Computed values

At the HISS level, an O vacancy holding one H in amorphous Ga-Zn oxide (Ga:Zn = 2:1) (remark: a learned potential made the glass; not checked against measurements) shows a standard deviation over sites of the reaction energy per H of filling the vacancy from H2 gas (charge 0 when empty and +1 when filled, Fermi level at the conduction band minimum) of 0.41 eV and a standard deviation over sites of the reaction energy per H of filling the vacancy from H2 gas (charge +2 when empty and +1 when filled, Fermi level at the conduction band minimum) of 0.52 eV.
According to DD-PBE0, oxygen vacancy containing a single hydrogen atom, low-density amorphous InGaZnO4, 5.53 g/cc (remark: a learned potential made the glass; not checked against measurements) has a standard deviation over sites of the reaction energy per H of filling the vacancy from H2 gas (charge 0 when empty and +1 when filled, Fermi level at the conduction band minimum) of 0.42 eV and a standard deviation over sites of the reaction energy per H of filling the vacancy from H2 gas (charge +2 when empty and +1 when filled, Fermi level at the conduction band minimum) of 0.44 eV.